DFT results

PBE+U run on CaCoSi2O6 (space group C2/c) finished: total magnetic moment per atom = 0.30 μB/atom
PBE run on monoclinic Cr3Te4 (110) surface, 3.7 Å thick film finished: total magnetic moment per atom = 1.43 μB/atom
PBE+D3(BJ) run on TiBr3 (space group P-1), sheet, 2 layers finished: total magnetic moment per atom = 0.25 μB/atom
PBE run on NiCoBeGe (110) surface (space group F-43m), 7.7 Å thick film finished: total magnetic moment per atom = 0.00 μB/atom